metacinnabar (HgS), (110) surface plane, thickness t = 4.2 Å; vdW-DF-cx; electron affinity 4.46 eV
BaBrI, neutral iodine vacancy defect (Vac_I) in a sheet, 36 atoms/cell; PBEsol (remark: doubtful); electron affinity 2.86 eV
Mo2Te3S [#8], ultrathin sheet, 1 monolayer; LDA (remark: doubtful); electron affinity 4.43 eV
Sb2SeTe2 [#160], ultrathin sheet, 2 monolayers; HSE06@PBE (remark: doubtful); electron affinity 4.73 eV
GaAlP2 (11-20) [#160], thickness t = 3.9 Å; RPBE; electron affinity 3.51 eV
ZrTiO4 (010) [#7], thickness t = 9.9 Å; PBE; electron affinity 4.08 eV
YCN (010) [#12], thickness t = 7.4 Å; r2SCAN; electron affinity 2.45 eV
NaBaBi (10-10) [#189], thickness t = 22.3 Å; PBEsol; electron affinity 2.38 eV
Si2P2S (010) [#36], thickness t = 9.4 Å; PBEsol; electron affinity 4.37 eV
MoSSe [#6], ultrathin sheet, 2 monolayers; HSE06@PBE (remark: doubtful); electron affinity 3.95 eV
w-AlN (10-10), thickness t = 8.1 Å; LDA; electron affinity 3.23 eV; vs observed: AlN (P63mc): electron affinity 1.9 eV
orthorhombic NaBF4 (001), thickness t = 6.9 Å; r2SCAN; electron affinity 0.92 eV